Calculated properties

With r²SCAN, we obtain for triclinic Cr3Ni6Rh2 [P-1] an avg. Bader charge (Cr) of 0.77 e, an avg. Bader charge (Ni) of -0.23 e and an avg. Bader charge (Rh) of -0.47 e.